Calculated properties

| crystal | space group | system | theory | remark | result |
|---|---|---|---|---|---|
| Sb2SeTe2 | - | neutral antisite tellurium on the antimony sublattice (next to 2 Se and 4 Te) in a sheet, 20-atom cell, from the pure elements | HSE06 | doubtful: it includes the strain energy of another functional's geometry | ΔEf 1.3 eV |
| BeZn4S5 | I-4m2 | (100) surface, 7.4 Å film | PBEsol | - | ⟨dNN⟩ 2.205 Å; vertical distance between the film's topmost and bottommost nuclei 6.167 Å; minimum nearest-neighbour distance 2.042 Å |
| Mg4TeS3 | Cm | - | LAK | - | E_mix (ref. MgTe and MgS, both P63mc) 61.70 meV atom⁻¹ |
| MgYAg6 | C2/m | neutral vacant silver site (next to 8 Ag, 3 Mg and 1 Y), 32-atom cell | r2SCAN+SOC | - | density of states N(E) averaged over approximately EF ± 0.4 eV 0.387 states/eV per atom |